Calculated properties

Calculations on a Zn atom (bonded to 4 O; 3.58 Å from the defect) at an O vacancy (charge +2; the missing O was bonded to 2 In and 2 Zn; nearest metals In at 2.4 Å, Zn at 2.4 Å, In at 2.4 Å, Zn at 2.5 Å and Zn at 3.2 Å) in amorphous InGaZnO<sub>4</sub> cooled from the melt at 270 K/ps with HSE06 on r2SCAN geometries (remark: such values missed their lab check; a learned potential made the glass; the sign means little, as η is near 1) yield a ⁶⁷Zn NMR quadrupolar coupling parameter C_Q of -23.8 MHz.